Calculated properties

γ-GaSe in R3m; r2SCAN (remark: signs depend on the cell's orientation); d22 (SHG) 30.5 pm/V; d33 (SHG) -1.54 pm/V; d31 (SHG) -1.34 pm/V
layered perovskite Sr2Nb2O7 in Cmc2_1; r2SCAN (remark: signs depend on the cell's orientation); d33 (SHG) 6.53 pm/V; d31 (SHG) 4.26 pm/V; d32 (SHG) 0.39 pm/V
33R-SiC; r2SCAN (remark: signs depend on the cell's orientation); d33 (SHG) 10.2 pm/V; d31 (SHG) -5.76 pm/V; d22 (SHG) 0.73 pm/V
ZnGa2Se3S in P1; r2SCAN (remark: signs depend on the cell's orientation); d16 (SHG) 1.65 pm/V; d11 (SHG) -1.00 pm/V; d33 (SHG) -0.90 pm/V; d12 (SHG) -0.38 pm/V
SbP3O9 in Cc; r2SCAN (remark: signs depend on the cell's orientation); d33 (SHG) 1.81 pm/V; d13 (SHG) -0.48 pm/V; d31 (SHG) -0.22 pm/V; d11 (SHG) -0.21 pm/V; d32 (SHG) -0.18 pm/V; d12 (SHG) -0.15 pm/V
BaAg2GeTeS3 in P1; r2SCAN (remark: signs depend on the cell's orientation); d12 (SHG) 10.6 pm/V; d16 (SHG) -3.55 pm/V; d14 (SHG) -2.97 pm/V; d13 (SHG) 1.09 pm/V
ZnBeSi2N4 in I-4; r2SCAN (remark: signs depend on the cell's orientation); d14 (SHG) 2.50 pm/V; d31 (SHG) 0.03 pm/V
kurgantaite SrCaB5O9Cl·H2O; r2SCAN (remark: signs depend on the cell's orientation); d32 (SHG) -0.39 pm/V; d16 (SHG) 0.33 pm/V; d23 (SHG) 0.14 pm/V; d14 (SHG) 0.09 pm/V